Simulation summary

compound & space group & system & method & remark & result & measured \\
\hline
ordered ZnTe₀.₅S₀.₅ & Cm & - & DFT (r2SCAN) & - & formation energy per atom -0.7 eV atom⁻¹ & - \\
ZnHgSeS & R3m & - & HSE06+D3 & - & calculated Eg 1.3 eV & - \\
scandium molybdenum oxide Sc₆MoO₁₂ & R3̄ & (213̄1)-oriented surface & DFT (r2SCAN) & - & E_surf 1.0 J/m^2 & - \\
barium thulium oxide BaTm₂O₄ & Cmcm & - & DFT (r2SCAN) & - & bulk modulus K 133 GPa & - \\
Ba₄GeAs₄ & P4̄3n & - & Boltzmann equation in r²SCAN+rVV10 & - & fractional contribution of intermode tunnelling to κph at T = 300 K from the phonon Boltzmann equation in r2SCAN 21.66 %; highest-to-lowest directional ratio of lattice thermal conductivity κl at 300 K obtained by solving the BTE with r2SCAN force constants 1.00; κ_lat along the lowest-conductivity axis (T = 300 K, BTE, r²SCAN) 1.38 W m⁻¹ K⁻¹; r2SCAN Boltzmann-equation mean phonon linewidth relative to frequency at 300 K 2.01 %; average κ_lat (r2SCAN+vdW, 300 K) 1.38 W m⁻¹ K⁻¹ & - \\
intermetallic Li₂NiSn₂ & I4₁/amd & - & DFT (r2SCAN) & - & V/N 18 A^3/atom & - \\
chalcostibite CuSbS₂ & - & temperature: 600, carriers: electrons, doping: 19 & AMSET, without screening, in r²SCAN with spin-orbit coupling & - & AMSET electron drift mobility at T = 600 K 16 cm²/Vs; thermoelectric power from AMSET for 10¹⁹ electrons/cm³ at 600 K -505 μV K⁻¹; n-type PF_max at 600 K calculated with AMSET 33.7 μW/(cm K²) & - \\
ZrFe3Si2 & P6/mmm & (10-11) surface & DFT (r2SCAN) & - & E_surf 2.3 J/m^2 & - \\
bixbyite In2O3 & Ia-3 & - & r²SCANh & - & optical dielectric constant 4.06; lowest zone-centre optical mode frequency 100 cm^-1; highest Γ-point phonon frequency including LO–TO splitting 633 cm^-1 & electronic permittivity 3.95 \\
hafnium zirconium nitride Hf₂ZrN₄ & Cmcm & - & r²SCAN+rVV10 & - & density 10.05 g cm⁻³; decomposition energy ΔEd (compound minus competing phases) -4 meV/atom; crystal binding energy relative to isolated atoms 7.44 eV atom⁻¹ & - \\
Y₂NS & R3̄m & temperature: 300 & Boltzmann equation in PET-MAD, on a structure that the potential relaxed and DFT didn't & without scattering by electrons; metallic, and in good metals electrons carry most of the heat; the lattice part leaves out scattering by electrons, so may be too high & Tr(κL)/3 at 300 K (BTE, ML interatomic potential) 13.27 W m⁻¹ K⁻¹; lattice thermal conductivity (LTC) along the highest-LTC direction, MLFF-based BTE, 300 K 13.85 W m⁻¹ K⁻¹; smallest principal value of the MLIP-based BTE lattice thermal conductivity tensor at 300 K 12.09 W m⁻¹ K⁻¹; κL,max/κL,min at 300 K (MLIP, BTE) 1.15; average isotopically pure lattice thermal conductivity at 300 K (BTE, machine-learning potential) 13.32 W m⁻¹ K⁻¹; lattice thermal conductivity κa at 300 K (Boltzmann transport, ML potential) 13.85 W m⁻¹ K⁻¹ & - \\
Sc₂TeSe₂ & Immm & - & AMSET without the carriers' screening of phonons (r²SCAN's bands fitted to HSE06's, with spin-orbit coupling) & - & relative contribution of polar optical phonons to hole scattering in the pure crystal at 600 K 98 %; thermoelectric power factor (PF) anisotropy ratio, best/worst axis, with hole doping optimized for the best axis (AMSET, T = 600 K) 2.6; doping-optimised p-type AMSET power factor along the most favourable axis at 600 K 9.6 μW/(cm K²); p-type conductivity at p = 10¹⁹ cm⁻³ and 600 K (AMSET) 73 S/cm; AMSET-calculated mobility at 600 K for a hole concentration of 10¹⁹ cm⁻³ 46 cm²/Vs & - \\